When one He atom in OSG network (SiCOH) of composition Si22C22O33H66 with as many CH3 groups as silicon atoms (at one cell's bottleneck, in a ring of 14 Si and 14 O atoms, centred 1.59 Å from the nearest atom of the undisturbed glass, closest contact He to H 2.17 Å, at the transition state) is calculated with r2SCAN+rVV10 (remark: the glass is a bond-switching model), the QTAIM charge of He is -0.02 e, the maximum atomic displacement of the glass is 0.92 Å and the glass deformation energy E_def is 0.13 eV.